r2SCAN+rVV10 run on CdBe4Te5 in Cmc21, (510) surface finished: γ_surf = 0.45 J/m2
GGA-PBEsol run on orthorhombic TaCu6Ga6 in Immm finished: net magnetic moment μ = 0.00 μB per atom
r2SCAN+rVV10 run on rhombohedral PbSiF6 in R-3m finished: net magnetic moment μ = 0.00 μB per atom
HSE06 run on monoclinic CuIn3Se5 in P21 finished: calculated direct band gap = 1.05 eV, calculated E_g^SOC = 0.98 eV [experiment: CuIn3Se5 (phase not stated): band gap 1.21 eV (ordered vacancy compound, depends on preparation)]
r²SCAN run on Ta13O33 in P2/m finished: shear modulus of elasticity = 88 GPa, Young's modulus (Y) = 230 GPa
r2SCAN+rVV10 run on monoclinic VSbO5 (110) surface in C2/c finished: electron affinity at the semilocal level = 7.55 eV, ionization energy (IE) calculated with a semilocal XC functional = 9.91 eV
r²SCAN run on trigonal Li2PtAl2 (0001) surface in P-3m1 finished: γ_surf = 0.27 J/m2
r²SCAN run on trigonal Na4CuCl5 in P3m1 finished: calculated E_gap = 2.07 eV
r²SCAN run on orthorhombic Ti3O (111) surface in Pmma finished: γ_surf = 2.26 J/m2
r2SCAN+U run on triclinic Mn6VSi11O30 in P-1 finished: density = 4.10 g/cm^3, decomposition energy (negative if stable) = 68 meV per atom
r²SCAN run on Hf2B2O7 in P-1 finished: shear modulus of elasticity = 104 GPa, Young's modulus (Y) = 274 GPa
r²SCAN run on orthorhombic Sc2ZrGe3 in Pnma finished: net magnetic moment μ = 0.00 μB per atom
GGA-PBEsol run on triclinic BeAl2C2 in P1 finished: shear modulus of elasticity = 137 GPa, Young's modulus (Y) = 324 GPa
HSE06 run on trigonal ordered Mg0.5Zn0.5S in P3m1 finished: calculated E_gap = 3.32 eV
r²SCAN run on rhombohedral NaSc3Ga4Zr2N10 in R3m finished: density = 5.30 g/cm^3, decomposition energy (negative if stable) = 35 meV per atom, atomisation energy per atom = 5.55 eV per atom, total density of states (TDOS) at E_F = 0.05 per eV per atom
GGA-PBEsol run on Ho2ScRu2Si3 in Cmcm finished: mean formation energy of a set of vacancies = 2.62 eV